Calculated properties

Calculations on strontium at the hafnium position in monoclinic HfO2 (P21/c, No. 14) (N↑ − N↓ equivalent to 0 μB at q = 0 and 1 μB at q = -1, higher-lying local minimum at q = -1) with HSE06 (remark: one charge is never the lowest (negative U); from an extrapolated curve; such values missed their lab check) yield a lattice relaxation energy in charge state 0, starting from the relaxed structure of charge state -1 of 2.65 eV.
With HSE06, we obtain for an iron–hydrogen defect pair (Fe(i)–H(i)) in diamond cubic Si (Fd-3m, No. 227) (N↑ − N↓ equivalent to 3 μB at q = +2 and 2 μB at q = +1, higher-lying local minimum at q = +2) (remark: such values missed their lab check) a lattice relaxation energy in charge state +2, starting from the relaxed structure of charge state +1 of 0.20 eV, a Huang–Rhys factor in charge state +2, starting from the geometry of charge state +1 of 11, a 1D effective phonon energy ħΩ, charge +2, +2/+1 CCD of 19 meV, a lattice relaxation energy in charge state +1, starting from the relaxed structure of charge state +2 of 0.23 eV, a Huang–Rhys factor in charge state +1, starting from the geometry of charge state +2 of 8.6 and a 1D effective phonon energy ħΩ, charge +1, +2/+1 CCD of 27 meV.
Calculations on palladium at the silicon position in low quartz (SiO2) (N↑ − N↓ equivalent to 2 μB at q = 0 and 1 μB at q = -1, higher-lying local minimum at q = 0) with HSE06 (remark: a lower state was found; such values missed their lab check) yield a lattice relaxation energy in charge state 0, starting from the relaxed structure of charge state -1 of 0.98 eV, a Huang–Rhys factor in charge state 0, starting from the geometry of charge state -1 of 38, a 1D effective phonon energy ħΩ, charge 0, 0/-1 CCD of 18 meV, a lattice relaxation energy in charge state -1, starting from the relaxed structure of charge state 0 of 1.04 eV, a Huang–Rhys factor in charge state -1, starting from the geometry of charge state 0 of 36 and a 1D effective phonon energy ħΩ, charge -1, 0/-1 CCD of 21 meV.
Calculations on a silicon–vacancy defect pair (Si(N)–V(N)) in β-Si3N4 (N sites with 3 Si ligands, mean bond length 1.73 Å, and 3 Si ligands, mean bond length 1.74 Å, net spin moment 0 μB when the charge is +2 and 1 μB when it is +1, metastable geometry at charge +2) with HSE06 (remark: such values missed their lab check) yield a lattice relaxation energy in charge state +2, starting from the relaxed structure of charge state +1 of 1.01 eV, a Huang–Rhys factor in charge state +2, starting from the geometry of charge state +1 of 23, a 1D effective phonon energy ħΩ, charge +2, +2/+1 CCD of 37 meV, a lattice relaxation energy in charge state +1, starting from the relaxed structure of charge state +2 of 1.12 eV, a Huang–Rhys factor in charge state +1, starting from the geometry of charge state +2 of 23 and a 1D effective phonon energy ħΩ, charge +1, +2/+1 CCD of 43 meV.
Calculations on a vacancy of O next to a vacancy of O in InGaZnO4 (P2/m) (with its cations ordered, on the O site with 3 In + 1 Zn neighbours at a mean 2.12 Å and the O site with 3 In + 1 Zn neighbours at a mean 2.12 Å, net spin 1 μB at charge +1 and 0 μB at charge 0, in a metastable form at charge 0) with r²SCAN (remark: one charge is never the lowest (negative U); one charge would lose its carrier to a band; from an extrapolated curve; such values missed their lab check) yield a lattice relaxation energy in charge state 0, starting from the relaxed structure of charge state +1 of 0.73 eV and a Huang–Rhys factor in charge state 0, starting from the geometry of charge state +1 of 38.
Calculations on interstitial Au in alpha-Al2O3 (R-3c) (net spin 0 μB at charge +5 and 1 μB at charge +4) with r²SCAN (remark: the same atoms are lower as another defect; one charge is never the lowest (negative U); an unsure charge correction; one charge would lose its carrier to a band; from an extrapolated curve; such values missed their lab check) yield a lattice relaxation energy in charge state +5, starting from the relaxed structure of charge state +4 of 1.14 eV and a Huang–Rhys factor in charge state +5, starting from the geometry of charge state +4 of 16.
Calculations on the fluorine interstitial in wurtzite GaN (total spin moment of 1 μB in the 0 charge state and 0 μB in the -1 charge state) with HISS (remark: one charge is never the lowest (negative U); from an extrapolated curve; such values missed their lab check) yield a lattice relaxation energy in charge state 0, starting from the relaxed structure of charge state -1 of 1.64 eV and a Huang–Rhys factor in charge state 0, starting from the geometry of charge state -1 of 72.
Calculations on O on N's site in BN (F-43m) (net spin 1 μB at charge 0 and 0 μB at charge -1) with r²SCAN (remark: one charge is never the lowest (negative U); such values missed their lab check) yield a lattice relaxation energy in charge state 0, starting from the relaxed structure of charge state -1 of 2.02 eV, a Huang–Rhys factor in charge state 0, starting from the geometry of charge state -1 of 21, a 1D effective phonon energy ħΩ, charge 0, 0/-1 CCD of 95 meV, a lattice relaxation energy in charge state -1, starting from the relaxed structure of charge state 0 of 0.77 eV, a Huang–Rhys factor in charge state -1, starting from the geometry of charge state 0 of 7.3 and a 1D effective phonon energy ħΩ, charge -1, 0/-1 CCD of 97 meV.
Calculations on interstitial Pt in 4H-SiC (P63mc) (net spin 1 μB at charge -1 and 0 μB at charge -2) with HSE06 (remark: such values missed their lab check) yield a lattice relaxation energy in charge state -1, starting from the relaxed structure of charge state -2 of 0.53 eV, a Huang–Rhys factor in charge state -1, starting from the geometry of charge state -2 of 12, a 1D effective phonon energy ħΩ, charge -1, -1/-2 CCD of 40 meV, a lattice relaxation energy in charge state -2, starting from the relaxed structure of charge state -1 of 0.48 eV, a Huang–Rhys factor in charge state -2, starting from the geometry of charge state -1 of 9.9 and a 1D effective phonon energy ħΩ, charge -2, -1/-2 CCD of 42 meV.